formula & symmetry & case & functional & energy relative to the unstrained structure [meV/atom] & average in-plane normal stress (+ tensile, − compressive) [GPa] \\
\hline
Al2 As2 In3 Sb3 & Cm, monoclinic & +2% equibiaxial strain in (001), other strain components zero & PET-OMAD-S (machine-learned potential) & 8.033 & 2.083 \\